Computed values

PBEsol gives the (11-20) surface of ordered Rb0.5K0.5CdAs in P-3m1 (11.3 Å thick film) a computed E$_g$ of 0.51 eV.

HSE06 gives the (110) surface plane of gallium orthoarsenate (GaAsO$_4$) in C222$_1$, No. 20 (thickness t = 10.0 Å) a computed E$_g$ of 4.94 eV.

HISS gives Al$_3$RhS$_6$ in R$\bar{3}$, No. 148 a computed E$_g$ of 2.49 eV.

HSEsol predicts that Ta$_4$W$_3$ in Cm, No. 8 has a computed E$_g$ of 0.00 eV.

HSE06 gives RhSb$_2$Sr$_6$ in P$\bar{6}$2m, No. 189 a computed E$_g$ of 0.00 eV.

HISS predicts that Co$_3$Cu in R$\bar{3}$m, No. 166 has a computed E$_g$ of 0.00 eV.

HSE06 gives the (001) surface of Ca4Mg in I4/m (10.0 Å film) a computed E$_g$ of 0.00 eV.

r²SCAN+SOC gives the (100) surface plane of Nb$_2$S in C2/m, No. 12 (thickness t = 13.6 Å) a computed E$_g$ of 0.00 eV.

HSEsol predicts that a slab cut parallel to the (0001) plane of Co$_3$Nb (roughly 14 angstroms thick) has a computed E$_g$ of 0.00 eV.

MGGAC predicts that InGaTe2 in I4/mcm has a computed E$_g$ of 0.00 eV.

HISS gives the (100) surface plane of CdO$_3$Zn$_2$ in I$\bar{4}$m2, No. 119 (thickness t = 8.3 Å) a computed E$_g$ of 2.80 eV.

HSE06 gives the (001) surface plane of Ca$_2$IrSr in Cmcm, No. 63 (thickness t = 18.4 Å) a computed E$_g$ of 0.00 eV.

GW (G₀W₀@r²SCAN) gives the (100) surface plane of Al$_2$CaSe$_4$ in I422, No. 97 (thickness t = 14.9 Å) a computed E$_g$ of 4.60 eV.

PBEsol+D3(BJ) gives As$_3$Cs$_2$ in Fmmm, No. 69 a computed E$_g$ of 0.42 eV.

vdW-DF-C09 predicts that the (100) surface plane of Hf$_8$Sn in I4/mmm, No. 139 (thickness t = 9.5 Å) has a computed E$_g$ of 0.00 eV.

HSE06 gives the (100) surface plane of NiPt$_2$Ta in Pmmn, No. 59 (thickness t = 6.6 Å) a computed E$_g$ of 0.00 eV.

r²SCANh gives La3Al4GaSnO14 in C2 a computed E$_g$ of 5.56 eV.

HSE06 gives AsCa$_4$H$_4$P$_3$Zn$_4$ in Cm, No. 8 a computed E$_g$ of 1.65 eV.

HSEsol gives a slab cut parallel to the (11$\bar{2}$0) plane of Cs$_2$I$_3$K (~10 Å slab cut parallel to {110} of the cubic parent structure, with Rb occupying the outermost Cs sites) a computed E$_g$ of 4.39 eV.

HSE06+D3 predicts that a sheet of PH4I in P4/nmm (1 layer) has a computed E$_g$ of 4.86 eV.

revTPSS predicts that Cr$_3$Pd in Pm$\bar{3}$n, No. 223 has a computed E$_g$ of 0.00 eV.

HSE06 gives Fe$_2$Ga$_3$ in P$\bar{3}$m1, No. 164 a computed E$_g$ of 0.00 eV.

PBEsol+DMFT gives Ir$_3$Rh in Pm$\bar{3}$m, No. 221 a computed E$_g$ of 0.00 eV.

HSE06 gives MgRuIn2 in Cmcm a computed E$_g$ of 0.00 eV.

HSE06 gives Ni2AlSi3 in C2221 a computed E$_g$ of 0.00 eV.

HSE06 gives Mo$_4$NbW$_5$ in P4/mmm, No. 123 a computed E$_g$ of 0.00 eV.

HISS+SOC gives MoTe$_4$V in Cm, No. 8 a computed E$_g$ of 0.00 eV.

WC gives rock-salt CoO in Fm-3m a computed E$_g$ of 0.00 eV.

HSE06 gives the (001) surface plane of Ag$_2$RaSe$_4$Sn in I222, No. 23 (thickness t = 8.5 Å) a computed E$_g$ of 1.99 eV.

WC gives Na2Cd2AsP in P-4m2 a computed E$_g$ of 0.00 eV.

HSEsol gives a (11-20) film of Sc2SnN (about 10 Å thick (on the ordered crystal's own axes), with Al for the outermost Sc) a computed E$_g$ of 0.00 eV.

HSE06 predicts that K4Si2AsP3 in Cm has a computed E$_g$ of 1.91 eV.